DFT results

When gaseous GaMe2(CH2SiMe3) (name: dimethyl(trimethylsilylmethyl)gallium) is calculated with ωB97X-D3(BJ), the shortest Ga–C bond length (central atom to ligand) is 1.961 Å, the longest centre–ligand distance r$_{max}$(Ga–C) is 1.972 Å, the θ$_{min}$(C–Ga–C) is 119 deg and the θ$_{max}$(C–Ga–C) is 120 deg.

When ClF3 adsorbed on amorphous HfO2 with 6.7 OH per nm² (coverage 0.84 per nm², reacted: split into FCl (unbound) and 2 × F (on Hf), 2 Cl-F bonds opened) is calculated with RPBE-D3//r2SCAN+rVV10 (remark: not checked against measurements; one small patch, and a learned potential made the glass; other products may be lower), the reactive adsorption energy relative to the gas-phase molecule (negative = exothermic) is -2.49 eV.

We ran r2SCAN+rVV10 on polar orthorhombic ZrO$_2$ (space group 29) with cation-site Sr at 3.12% and compensating O vacancies on 1.56% of the O sublattice ((001) film at -2% biaxial strain, one quasi-random Zr31SrO63 cell, uniform polarization reversal with oxygen crossing the cation planes, through Pbcm) and found that its anion switching displacement relative to the cations (mean) is 0.674 Å and its path-averaged Z* per anion is -1.96 e.

We ran rev-vdW-DF2 on V_In in free-standing monolayer InSe (remark: a lower state was found; such values missed their lab check) and found that its (+/2+) defect level above the top of the valence band is -0.74 eV, its (+/2+) defect level below the bottom of the conduction band is 2.20 eV and its absolute (+2/+1) transition level (vacuum level = 0) is -6.90 eV.